r²SCAN+D3(BJ)-ATM run on La2C2N4O (C2/c), P_O, substitution level 1/6 (remark: doubtful: it includes the strain energy of another functional's geometry) finished: substitution energy = 7.41 eV
r2SCAN run on Mg2SeTe (Cm), As_Se (site 2 of 2), substitution level 1/12 finished: net μ_spin per cell = 1 μ_B, maximum local spin moment = 0.429 μ_B
HSE03 run on GaMn2Ge (I4mm), (110) facet, 5.7 Å thin film finished: calculated bandgap energy = 0.00 eV
PBEsol+U run on ZrTiHf2O8 (I-4) (remark: doubtful: the cell and its end members may not have kept one structure) finished: E_mix (ref. Hf3ZrO8 and Ti3ZrO8, both I-42m) = -22.80 meV per atom
LDA run on Y2Ga2Se (R-3m), (11-20) surface, 6.1 Å film finished: density of states within about 0.2 eV of the Fermi energy = 0.685 states/eV per atom
r2SCAN run on GaIn5NP4As (R3) finished: calculated bandgap energy = 0.41 eV
OFR2 run on In5As4Sb (Cm), neutral V_In (next to 4 As), vs. pure elements, 30 atoms/cell (remark: doubtful: it includes the strain energy of another functional's geometry) finished: ΔE_f = 3.59 eV
PBEsol+D3 run on Cd3HgZnS5 (R3m), (11-20) surface, 4.1 Å film finished: ionization potential (IP) = 5.82 eV